Calculated properties

CdSnAs2 (space group R-3m), (11-20) surface, 8.0 Å film by PET-OMAD-S (machine-learned potential) -> surface energy γ 0.6 J/m2
Pd5CdSe (space group P4/mmm), neutral Pd vacancy (12-fold site), supercell of 28 atoms by GGA-PBE -> average outward displacement of the defect's nearest neighbors -0.018 Å, maximum change in position of a host atom 0.073 Å